Y4Au4SiGe3 (space group Cm) (-2.4% biaxial strain in the (010) plane) was studied in MACE-MPA-0 (machine-learned potential), where its energy difference ΔE with respect to the unstrained lattice equals 11.00 meV/atom and its half-trace of the in-plane stress tensor (compression negative) equals -3.587 GPa.
thortveitite-type Mg2As2O7 (space group C2/m, no. 12) was studied in DD-r2SCANH, where its calculated electronic band gap equals 7.20 eV.
Within GGA-PBEsol, hexagonal MoVP2 (space group P6_3/mmc, no. 194) is found to have a calculated electronic band gap of 0.00 eV.
tetragonal AlCo4Ti5 (space group P4/mmm, no. 123) was studied in r2SCAN+rVV10, where its magnetic moment equals 0.47 μ_B/atom.
Within vdW-DF-cx, hexagonal CaBaNH (space group P6_3mc, no. 186) (+2.4% strain along the [0001] axis, no transverse cell relaxation) is found to have a calculated electronic band gap of 1.84 eV.
Within SevenNet-0 (machine-learned potential), VGaF3 (space group Pm-3m) (remark: doubtful: the cell is unstable against strain in DFT) is found to have a bulk elastic modulus of 75 GPa.
Within HSE06+D3, rhombohedral C4F6 (space group R-3m, no. 166) (+3% equibiaxial strain in (0001)) is found to have a calculated electronic band gap of 7.75 eV.
Within GGA-PBEsol, hexagonal PdZr3Hf3Sb2 (space group P-62m, no. 189) is found to have an atomic volume of 21.0 Å³/atom.